Simulation summary

Compound  Space group  Method  Remark  Mixing enthalpy with respect to P4̄m2 Ag₄AuSnSb₂ and P4̄m2 Ag₄AuSnBi₂ [meV/atom]
Ag8Au2Sn2Bi3Sb  Fmm2  rMS-RPBEl  doubtful: it includes the strain energy of another functional's geometry  0.262